First-principles data

antiperovskite Tb3InN
functional: r2SCAN
position of the reflectivity dip: 480 nm
reflectivity at the dip wavelength: 48 %

Sc6SiSe5 (C2/m, no. 12)
functional: r2SCAN
position of the reflectivity dip: 630 nm
reflectivity at the dip wavelength: 21 %

W5Mo6Al (Immm, no. 71)
functional: r2SCAN
position of the reflectivity dip: 450 nm
reflectivity at the dip wavelength: 53 %

Ca2LaGa6 (P6/mmm, no. 191)
functional: r2SCAN
position of the reflectivity dip: 480 nm
reflectivity at the dip wavelength: 38 %

BaSrPd2Al4 (Amm2, no. 38)
functional: r2SCAN
position of the reflectivity dip: 390 nm
reflectivity at the dip wavelength: 37 %

ScZn5 (C2/m)
functional: r2SCAN
position of the reflectivity dip: 490 nm
reflectivity at the dip wavelength: 52 %

Hf3Ru3SiP2 (P-62m, no. 189)
functional: r2SCAN
position of the reflectivity dip: 740 nm
reflectivity at the dip wavelength: 47 %

CaAlGe (P-6m2, no. 187)
functional: r2SCAN
position of the reflectivity dip: 680 nm
reflectivity at the dip wavelength: 29 %

ScZr2SnC (P4/mmm, no. 123)
functional: r2SCAN
position of the reflectivity dip: 490 nm
reflectivity at the dip wavelength: 40 %

MgMnO4 (C2221, no. 20)
functional: r2SCAN+U
position of the reflectivity dip: 520 nm
reflectivity at the dip wavelength: 15 %

Mg5PtIn (P4/mmm, no. 123)
functional: r2SCAN
position of the reflectivity dip: 490 nm
reflectivity at the dip wavelength: 65 %

Ti3RhAl2C (Fd-3m, no. 227)
functional: r2SCAN
position of the reflectivity dip: 490 nm
reflectivity at the dip wavelength: 45 %